DFT results

When a Si–vacancy defect pair (SiAl–VN) in AlN (total magnetization (μB): 1 for q = -1, 0 for q = -2, metastable minimum for q = -1) is calculated with HISS (remark: one charge is never the lowest (negative U); such values missed their lab check), the emission FWHM at 0 K for hole capture in charge state -2 is 0.49 eV.
We ran DD-r2SCAN on Ag at the Si position (AgSi) in 3C-SiC in F-43m (total magnetic moment 2 μB for q = -1 and 1 μB for q = -2) (remark: the spin is unsure; such values missed their lab check) and found that its emission FWHM at 0 K for hole capture in charge state -2 is 0.33 eV.
We ran HISS on Rh at the Ge position (RhGe) in rutile GeO2 in P4_2/mnm (total magnetic moment 2 μB for q = +1 and 1 μB for q = 0) (remark: such values missed their lab check) and found that its emission linewidth at 0 K for electron capture by the +1 charge state is 0.58 eV.
We ran DFT-r2SCAN on As on C's site next to interstitial H in C in Fd-3m (net spin 1 μB at charge +1 and 0 μB at charge 0, in a metastable form at charge +1) (remark: the pair isn't bound at some charges; such values missed their lab check) and found that its emission linewidth at 0 K for electron capture by the +1 charge state is 0.40 eV and its emission FWHM at 0 K for hole capture in charge state 0 is 0.33 eV.